Simulation summary

crystal & theory & remark & result \\
\hline
the reaction CH2CCHCCH* → CHCCHCCH* + H* on Mo(110) & harmonic transition-state theory on r2SCAN+rVV10//rev-vdW-DF2 & the same calculation in rev-vdW-DF2 missed its lab check on barriers & base-10 logarithm of the forward reaction rate constant in s⁻¹ at 200 °C 11.9; base-10 logarithm of the forward reaction rate constant in s⁻¹ at 300 °C 12.2; base-10 logarithm of the forward reaction rate constant in s⁻¹ at 400 °C 12.4; log10(k$_{rev}$/s⁻¹) at 300 °C, per site at unit coverages 4.6; log10 of the reaction probability per incident gas molecule at 300 °C 0.0 \\
the reaction AlH3Cl* → AlH3* + Cl* on Ru(0001) & harmonic transition-state theory on RPBE//rev-vdW-DF2 & DFT didn't follow the whole path & base-10 logarithm of the forward reaction rate constant in s⁻¹ at 200 °C 1.7; base-10 logarithm of the forward reaction rate constant in s⁻¹ at 300 °C 3.6; base-10 logarithm of the forward reaction rate constant in s⁻¹ at 400 °C 4.9; log10(k$_{rev}$/s⁻¹) at 300 °C, per site at unit coverages 9.7 \\